Compound, Space group, Case, Functional, Remark, Result
ordered WS₁.₅Se₀.₅, P2₁/m, "2D form, 1-layer-thick film", PBE+D3(BJ), -, mean nearest-neighbour distance 2.429 Å; thickness d from the bottommost to the topmost atom 3.311 Å; cell length a 3.189 Å; length of lattice vector b 5.517 Å
PtCu4, -, "(001) film, about 13 Å thick ({110} on the underlying cubic axes), with Ni for the outermost Cu", GGA-PBE, -, mean nearest-neighbour distance 2.515 Å; thickness d from the bottommost to the topmost atom 11.61 Å; distance from a substituted site to the nearest host atom in the film 2.492 Å
orthorhombic CdP₂(010) surface, -, 8.2 Å thin film, r²SCAN, -, mean nearest-neighbour distance 2.313 Å; z_max − z_min of the slab's atomic positions 7.707 Å; shortest interatomic contact 2.171 Å
α-GeTe, R3m, "(11-20) surface, 4.2 Å film", GGA-PBEsol, -, mean nearest-neighbour distance 2.761 Å; z_max − z_min of the slab's atomic positions 2.224 Å; shortest interatomic contact 2.761 Å
BN, P-6m2, "sheet, 2 layers", r2SCAN+rVV10, -, mean nearest-neighbour distance 1.443 Å; thickness d from the bottommost to the topmost atom 3.292 Å; mean layer spacing 3.290 Å
iron nickel boride FeNiB₂, Amm2, "(010) face, 8.4 Å thin film", DFT-LDA, -, mean nearest-neighbour distance 1.910 Å; z_max − z_min of the slab's atomic positions 6.987 Å; shortest interatomic contact 1.750 Å
ε-Ag₃Sn(100) surface, -, 7.2 Å thin film, GGA-PBEsol, -, mean nearest-neighbour distance 2.911 Å; z_max − z_min of the slab's atomic positions 5.010 Å; shortest interatomic contact 2.858 Å
Ru, -, "(0001) film, about 13 Å thick, with Pt for the outermost Ru", GGA-PBEsol, -, mean nearest-neighbour distance 2.623 Å; thickness d from the bottommost to the topmost atom 10.76 Å; distance from a substituted site to the nearest host atom in the film 2.731 Å
HfSSe, P3m1, "2D form, 3-layer-thick film", PBE+D3(BJ), -, mean nearest-neighbour distance 2.586 Å; thickness d from the bottommost to the topmost atom 14.94 Å; mean layer spacing 5.944 Å
ordered Mg₀.₇₅Cd₀.₂₅, -, "slab cut parallel to the (111) plane, ca. 8 Å thick, outermost cadmium exchanged for bismuth", DFT-LDA, -, mean nearest-neighbour distance 3.052 Å; thickness d from the bottommost to the topmost atom 5.672 Å; distance from a substituted site to the nearest host atom in the film 3.085 Å
GeBi₂Se₂Te₂, R3m, "2D form, 2-layer-thick film", rev-vdW-DF2, -, mean nearest-neighbour distance 2.943 Å; thickness d from the bottommost to the topmost atom 24.43 Å; mean layer spacing 13.56 Å
Ti₃In intermetallic, -, "slab cut parallel to the (0001) plane, ca. 7 Å thick, outermost indium exchanged for tin", GGA-PBEsol, -, mean nearest-neighbour distance 2.842 Å; thickness d from the bottommost to the topmost atom 5.072 Å; distance from a substituted site to the nearest host atom in the film 2.926 Å
bcc Mo(110) surface, -, 8.9 Å thin film, r²SCAN, -, mean nearest-neighbour distance 2.651 Å; z_max − z_min of the slab's atomic positions 6.510 Å; shortest interatomic contact 2.651 Å
hcp Cd, P63/mmc, "(0001) surface, 5.6 Å film", GGA-PBEsol, -, mean nearest-neighbour distance 2.939 Å; z_max − z_min of the slab's atomic positions 2.728 Å; shortest interatomic contact 2.939 Å
InAlAsSb(11-20) surface, R3m, 5.8 Å thin film, GGA-PBEsol, doubtful: the cell's symmetry or starting geometry may have kept it from a lower structure, mean nearest-neighbour distance 2.660 Å; z_max − z_min of the slab's atomic positions 4.799 Å; shortest interatomic contact 2.475 Å
iron cobalt boride FeCoB, Fmmm, "(110) face, 5.3 Å thin film", GGA-PBEsol, -, mean nearest-neighbour distance 2.029 Å; z_max − z_min of the slab's atomic positions 4.629 Å; shortest interatomic contact 1.965 Å